Computed values

With HSE06 on r2SCAN geometries, we obtain for a Ga atom (bonded to 4 O; 2.72 Å from the defect) at an O vacancy holding two H (charge +2; as one H on metal and a hydroxyl; the missing O was bonded to 3 Ga; nearest metals Ga at 1.9 Å, Ga at 2.3 Å, Ga at 2.5 Å, Ga at 2.7 Å and Ga at 2.9 Å) in amorphous Ga2O3 (remark: such values missed their lab check; a learned potential made the glass) a ⁷¹Ga NMR quadrupolar coupling parameter C_Q of 9.5 MHz.